formula  case  method  remark  net GPC (Ru, 400 °C) [atoms/nm²]
Ru(EtCp)(DMPD)–purge–O2–purge sequence for thermal ALD of Ru on a Ru(0001) substrate  doses: 10 Pa for 2 s then 100 Pa for 10 s, with 5 s purges, dmpd: 2,4-dimethylpentadienyl  a mean-field microkinetic model on optB88-vdW//rev-vdW-DF2 (worse than guessing on published processes)  this model missed its lab check; the model has no sink for the precursor's carbon, so any that stays limits growth; self-limited growth  1.6